Simulation summary

Task: estimate the LAK on r2SCAN geometries result for Nb-doped SnO2 (P42/mnm, 4.17% of Sn sites substituted, 1.1×10²¹ cm⁻³) (periodically doped with neutral impurities, r2SCAN cell parameters from before doping, excluding SOC) (remark: the same calculation in HSE06 missed its lab check; dopant states pin the Fermi level, so the carrier count is an estimate).
Answer: increase in the optical gap ΔE_g,opt (undoped host, rigid bands, equal electron density) 0.380 eV, electron optical mass (pristine host, rigid-band model, same carrier concentration) 0.280 m_0 and rigid-band unscreened plasma energy of the pristine host at equal electron density 0.752 eV

Task: estimate the HSE06 on r2SCAN geometries result for P-doped SnO2 (P42/mnm, 6.25% of Sn sites substituted, 1.7×10²¹ cm⁻³) (periodically doped with neutral impurities, r2SCAN cell parameters from before doping, excluding SOC) (remark: this method missed its lab check).
Answer: increase in the optical gap ΔE_g,opt (undoped host, rigid bands, equal electron density) 1.856 eV, electron optical mass (pristine host, rigid-band model, same carrier concentration) 0.430 m_0 and rigid-band unscreened plasma energy of the pristine host at equal electron density 2.35 eV

Task: estimate the TASK on r2SCAN geometries result for SnO2 (P42/mnm) at a substitutional Ta doping level of 8.6×10²⁰/cm³ (3.12% of Sn positions) (periodically doped with neutral impurities, r2SCAN cell parameters from before doping, excluding SOC) (remark: the same calculation in HSE06 missed its lab check).
Answer: increase in the optical gap ΔE_g,opt (undoped host, rigid bands, equal electron density) 1.202 eV, electron optical mass (pristine host, rigid-band model, same carrier concentration) 0.388 m_0 and rigid-band unscreened plasma energy of the pristine host at equal electron density 1.75 eV

Q: What does TASK on r2SCAN geometries give for zinc-doped GaAs (F-43m) with a dopant concentration of 3.4×10²⁰ atoms/cm³ (1.56% of the gallium replaced) (periodically doped with neutral impurities, r2SCAN cell parameters from before doping, excluding SOC) (remark: the same calculation in HSE06 missed its lab check)?
A: The optical band gap widening is 0.259 eV, the optical effective mass of holes m*_opt is 0.393 m_0 and the Drude plasma frequency is 1.10 eV.

Q: What does TASK on r2SCAN geometries give for cadmium-doped InP (F-43m) with a dopant concentration of 7.3×10²⁰ atoms/cm³ (3.7% of the indium replaced) (neutral dopant repeated periodically, cell clamped at the dopant-free r2SCAN+rVV10 lattice, SO coupling ignored) (remark: the same calculation in HSE06 missed its lab check)?
A: The increase in the optical gap ΔE_g,opt (undoped host, rigid bands, equal hole density) is 0.368 eV, the m_opt (pristine host, rigid-band model, equal hole density) is 0.500 m_0 and the unscreened plasma frequency ħω_p (rigid-band model of the undoped host, same hole density) is 1.42 eV.

Task: estimate the TASK on r2SCAN geometries result for β-Ga2O3 (C2/m) containing H_O defects at 9.5×10²⁰ cm⁻³ (1.67% of all O sites) (charge-neutral periodic doping, site bonded to 3 gallium atoms (1 tetrahedral), cell fixed to the undoped r2SCAN lattice, dopant site symmetry m, no spin-orbit interaction) (remark: the same calculation in HSE06 missed its lab check; another form is close in energy, and other methods may prefer it).
Answer: increase in the optical gap ΔE_g,opt (undoped host, rigid bands, equal electron density) 0.982 eV, electron optical mass (pristine host, rigid-band model, same carrier concentration) 0.438 m_0 and rigid-band unscreened plasma energy of the pristine host at equal electron density 1.73 eV

Task: estimate the LAK on r2SCAN geometries result for GaAs (F-43m) with Zn on 3.7% of the Ga sites (8.1×10²⁰ cm⁻³) (periodic array of neutral dopants, at the undoped r2SCAN lattice, no spin-orbit coupling) (remark: the same calculation in HSE06 missed its lab check).
Answer: increase in the optical gap ΔE_g,opt (undoped host, rigid bands, equal hole density) 0.454 eV, m_opt (pristine host, rigid-band model, equal hole density) 0.431 m_0 and unscreened plasma frequency ħω_p (rigid-band model of the undoped host, same hole density) 1.61 eV

Q: What does DFT (r2SCAN) give for Ge:B (Fd-3m, 3.12 at.% substitutional, N_B = 1.4×10²¹ cm⁻³) (periodically repeated neutral dopants, lattice constants fixed at the undoped r2SCAN values, no SOC, L-point conduction band edge) (remark: the same calculation in HSE06 missed its lab check)?
A: The upward shift of the absorption onset energy (pristine host, same hole density, uniform neutralising background) is 0.935 eV, the Drude effective mass of the pure host with as many valence-band holes on a homogeneous negative background is 0.318 m_0 and the unscreened plasma frequency ħω_p (undoped host, same hole density, compensating jellium) is 2.43 eV.

Q: What does TASK on r2SCAN geometries give for InAs (F-43m) at 6.25% Sn occupancy of the In site (1.1×10²¹ Sn atoms per cm³) (neutral dopant repeated periodically, cell clamped at the dopant-free r2SCAN+rVV10 lattice, SO coupling ignored) (remark: the same calculation in HSE06 missed its lab check; the sampled k-points may miss some valleys)?
A: The absorption-edge upshift ΔE (undoped host + jellium, same electron concentration n) is 1.499 eV, the optical effective mass of the undoped host with the same number of electrons added in a jellium background is 0.272 m_0 and the intraband plasma frequency of the pure host at equal electron doping with a homogeneous neutralizing background is 2.38 eV.

Q: What does HSE06 on r2SCAN geometries give for InGaZnO4 in the R3m structure with 25% Ta occupancy of the Ga positions (dopant density 3.1×10²¹ cm⁻³) (crystal with separate Ga and Zn layers, neutral dopants in a periodic supercell, undoped r2SCAN lattice parameters, without SOC) (remark: this method missed its lab check; dopant states pin the Fermi level, so the carrier count is an estimate)?
A: The increase in the optical gap ΔE_g,opt (undoped host, rigid bands, equal electron density) is 2.400 eV, the electron optical mass (pristine host, rigid-band model, same carrier concentration) is 0.686 m_0 and the rigid-band unscreened plasma energy of the pristine host at equal electron density is 3.00 eV.

Q: What does LAK on r2SCAN geometries give for InP (F-43m) at 6.25% Ge occupancy of the P site (1.2×10²¹ Ge atoms per cm³) (neutral dopant repeated periodically, cell clamped at the dopant-free r2SCAN+rVV10 lattice, SO coupling ignored) (remark: the same calculation in HSE06 missed its lab check)?
A: The optical band gap widening is 0.223 eV.

Task: estimate the DFT (r2SCAN) result for Ga-doped Ge (Fd-3m, 2.0×10²⁰ cm⁻³, 0.463 at.% substitutional Ga) (periodically repeated neutral dopants, lattice constants fixed at the undoped r2SCAN values, no SOC, L-point conduction band edge) (remark: the same calculation in HSE06 missed its lab check).
Answer: upward shift of the absorption onset energy (pristine host, same hole density, uniform neutralising background) 0.348 eV, Drude effective mass of the pure host with as many valence-band holes on a homogeneous negative background 0.260 m_0 and unscreened plasma frequency ħω_p (undoped host, same hole density, compensating jellium) 1.04 eV